Simulation summary

[ωB97M-V//ωB97X-D3(BJ)] gaseous MoS2, name: molybdenum disulfide (remark: the singlet is spin-contaminated, so the true gap is probably about twice this): Eel(S = 0) − Eel(S = 1) = 0.28 eV